Calculations on Cd3Zn3S4Se2 (P3m1, trigonal) (-2% equibiaxial strain in (0001)) with PBE yield an out-of-plane strain normal to (0001) of 1.390 %.
With PBEsol, we obtain for FePtPdNi (Pmmm, orthorhombic) (-1.2% equibiaxial strain in (100)) a net magnetization of 1.14 μ_B/atom.
Calculations on Ga3Al2N5 (I-4m2) (+1% uniaxial strain along [100]) with PBE yield a V/N of 11.4 Å3/atom.
Calculations on ordered Al0.5Ga0.5N (P3m1, trigonal) (using the AlInN2 cell parameters) with PBE yield an ε(0) of 12.8.
With PBEsol, we obtain for ZrSnSe2Te2 (P2/m, monoclinic) a DOS near E_F (about ±0.2 eV) of 0.378 states/eV per atom.
With PBE, we obtain for ordered Hf0.25Zr0.75C (C2/m, monoclinic) (+1.5% equibiaxial strain in (010)) (remark: doubtful: the k-mesh, or the interpolation on it, may be too coarse) a DOS near E_F (about ±0.2 eV) of 0.150 states/eV per atom.
Calculations on Ag2PNS4 (Cm, monoclinic) with PBE+D3(BJ) yield a shortest center-to-vertex distance in the N coordination polyhedron of 1.643 angstrom and a longest N bond length in the first coordination shell of 1.646 angstrom.
Calculations on SnSi2C3 (Cm, monoclinic) (+1.5% equibiaxial strain in (001)) with PBE yield a V/N of 12.7 Å3/atom.
With r2SCAN+D3(BJ), we obtain for In5GaSe5S (P3m1) (remark: doubtful: it includes the strain energy of another functional's geometry) a ΔE_f of -0.67 eV atom⁻¹.
Calculations on WMoS2Se2 (Cm) with optB88-vdW (remark: doubtful: it includes the strain energy of another functional's geometry) yield a ΔE_f of -0.80 eV atom⁻¹.
Calculations on Zr4CN3 (Pm-3m, cubic) with LDA yield a K_0 of 280 GPa.
With AM05, we obtain for BaSr2Zr3O9 (P-3m1, trigonal) a lowest zone-center optical phonon frequency (negative if imaginary) of -131.0 cm-1.